Within SOGGA, Sr3Al11 (#12) is found to have an electronic density of states near the Fermi level (within about 0.4 eV) of 0.382 states/eV per atom.